We ran PBEsol on face-centered cubic Ni (ferromagnetic order) and found that its lattice parameter along the a axis is 3.463 Å, its ρ is 9.388 g/cm3 and its mean nearest-neighbour distance is 2.449 Å. Experiment gives Ni (Fm-3m) a = 3.52 Å and a density of 8.9 g/cm³ (fibre).
We ran PET-OMAD-S+D3(BJ) (machine-learned potential) on Mo2S3Te (space group P3m1) and found that its cell volume per atom is 17.7 Å³ per atom.
We ran PET-MAD-S 1.6 (machine-learned potential) on trigonal ScInN$_2$ (space group P3m1) (remark: without LO-TO splitting) and found that its top zone-centre optical mode is 557 1/cm.
We ran PET-OMAD-S (machine-learned potential) on rhombohedral Al$_4$As$_3$Sb (space group R3m) (under biaxial strain of -1% in the (0001) plane) and found that its minimum optical phonon frequency ω$_{min}$ at the Γ point (imaginary modes negative) is 46.04 1/cm.
We ran MACE-MPA-0 (machine-learned potential) on tetragonal Sn$_2$GeSiO$_8$ (space group I$\bar{4}$) and found that its cell volume per atom is 10.4 Å³ per atom.
We ran PBEsol on trigonal AuGa$_2$ (space group P$\bar{3}$m1) and found that its density of states within about 0.2 eV of the Fermi energy is 0.314 states/eV per atom, its arithmetic mean of the Voigt and Reuss shear moduli is 26.50 GPa, its Hill Young's modulus E$_H$ is 71.71 GPa, its C$_{11}$ is 89.33 GPa, its C$_{12}$ is 58.62 GPa and its C$_{13}$ is 81.56 GPa.
We ran Stillinger-Weber (force field) on Cd5Hg2S7 (space group R3m) and found that its C$_{44}$ is 32.86 GPa, its VRH Poisson's ratio is 0.260, its isotropic aggregate V$_P$ is 4.434 km s⁻¹, its shear sound speed (polycrystalline) is 2.524 km s⁻¹ and its Debye temperature from elastic constants is 285.9 K.
When rhombohedral MgMn$_4$S$_6$ (space group R$\bar{3}$) is calculated with TPSS, the magnetic moment is 0.17 μB per atom.